Calculated properties

- As4Se3Te3 (Cm, No. 8): HSE06+D3 mean distance from the As site to its 6 nearest neighbours 2.780 Å